Simulation summary

## Li2Cu2NpSe4 (space group C2/m), 237Np Mössbauer spectrum
DFT-r2SCAN results
isomer shift at Np nuclei (NpAl2 standard): 3 mm/s

## CuAuO2 (space group C2/m, no. 12)
DFT-r2SCAN results
n(Cu 3d) per atom summed over filled states: 9.1
centroid of the occupied Cu 3d PDOS (E_F = 0): -3.19 eV
n(Au 5d) per atom summed over filled states: 9.3
centroid of the occupied Au 5d PDOS (E_F = 0): -3.79 eV
n(O 2p) per atom summed over filled states: 5.0
centroid of the occupied O 2p PDOS (E_F = 0): -4.46 eV

## Cu2MgO4 (space group Pbcm, no. 57)
DFT-HSE06 results
theoretical smallest direct gap: 2.03 eV
theoretical band gap in the presence of spin-orbit coupling: 1.93 eV

## Rb3Ag4Cl9 (space group R-3m, no. 166)
r²SCAN+rVV10 results
modulus of rigidity (G): 9.1 GPa
Young modulus: 24.9 GPa
lateral contraction ratio ν: 0.38
density: 3.99 g cm⁻³
inverse volume compressibility: 33.3 GPa
A_U: 0.95

## NiHg4 (space group Im-3m)
DFT-r2SCAN results
n(Ni 3d) per atom summed over filled states: 9.0
centroid of the occupied Ni 3d PDOS (E_F = 0): -1.50 eV
n(Hg 5d) per atom summed over filled states: 10
centroid of the occupied Hg 5d PDOS (E_F = 0): -7.33 eV

## CaAu5Ga (space group I-4m2, no. 119)
DFT-r2SCAN results
N(E_F) with SOC: 0.33 per eV per atom

## ScNiCu2 (space group I4/mmm, no. 139)
DFT-r2SCAN results
free-carrier plasma frequency: 4.72 eV
root-mean-square Fermi velocity: 5.17 ×10⁵ m/s
figure of merit ρ_0λ: 12.7 ×10⁻¹⁶ Ω m²
lowest plasma frequency ω_p: 3.98 eV
ω_p,max: 5.04 eV
resistivity–mean free path product along the best axis: 11.3 ×10⁻¹⁶ Ω m²

## ZnTi4N2S (space group P-6m2)
DFT-r2SCAN results
d_NN(Ti–N): 2.07 angstrom
d_NN(Ti–S): 2.46 angstrom
d_NN(Zn–Ti): 2.81 angstrom

## ZrRu3B (space group Pm-3m, no. 221)
DFT-r2SCAN results
bulk modulus B: 252 GPa

## PdCuSb2 (space group P-3m1)
DFT-r2SCAN results
N(E_F) with SOC: 0.40 per eV per atom

## BaAg2Ta2O7 (space group I4/mmm, no. 139)
r²SCAN shifted to the HSE06 gap results
optical absorption edge at 1 μm⁻¹ (direct transitions only): 3.10 eV
theoretical E_onset − E_g: 0.34 eV
optical absorption edge at 10 μm⁻¹ (direct transitions only): 4.98 eV
absorption coefficient at 589 nm from direct transitions: 0.00 per μm
limiting efficiency of a 0.5-micrometre-thick solar cell based on the direct absorption spectrum: 3.5 %

## Ca2ReN3 (space group C2/c)
DFT-r2SCAN results
average Bader volume of Ca: 12.2 Å3
average Bader volume of Re: 14.0 Å3
average Bader volume of N: 15.3 Å3